{"formula": "gallium nitride", "case": "Zn incorporated on the Ga sublattice complexed with Mg incorporated on the Ga sublattice, lowest-energy configuration for each charge state", "xc": "DD-r2SCAN", "remark": "the pair may not be bound; not checked against measurements", "lowest principal value of the force dipole tensor at defect charge q = -2, Fermi level at the top of the valence band (positive when it dilates the crystal) [eV]": 5.9, "intermediate principal component of the defect elastic dipole in charge state -2, Fermi energy at the valence-band maximum, positive for a defect that expands the host [eV]": 6.1, "highest principal component of the elastic dipole tensor, P_max (charge state -2, Fermi level at the valence band maximum, positive for expansion of the host) [eV]": 10.1}
{"formula": "m-HfO2(-111) surface with mixed hydroxylation, 2.3 bridging and 2.3 terminal OH per nm²", "case": "reaction O-H* + VO(OiPr)3 → O-VO(OiPr)2* + iPrOH (first ligand exchange), lateral cell area of 1.31 nm²", "xc": "rev-vdW-DF2//r2SCAN+rVV10", "remark": "r2SCAN+rVV10 missed its lab check on barriers; includes a rearrangement after desorption", "ΔE‡_overall, largest rise from any state to a subsequent one, desorption step included [eV]": 0.39}